First-principles data

β-Ga2O3 [C2/m], C on O's site next to Sn on Ga's site, charge +1, on the O site with 3 Ga at 1.84 to 1.94 Å and the Ga site with 6 O at 1.94 to 2.07 Å | r2SCAN (remark: such values missed their lab check, which had only other elements) | initial-state chemical shift of the Ga 2p binding energy with respect to the defect-free host, averaged over 2 atoms located 2.5 Å from the center of the defect: 0.11 eV | initial-state chemical shift of the Ga 2p binding energy with respect to the defect-free host, averaged over 2 atoms located 3.0 Å from the center of the defect: 0.89 eV | Ga 2p XPS binding energy shift from the pristine host (initial-state approximation, one atom 3.3 Å away from the defect center): 0.34 eV | Ga 2p XPS binding energy shift from the pristine host (initial-state approximation, one atom 4.0 Å away from the defect center): 0.60 eV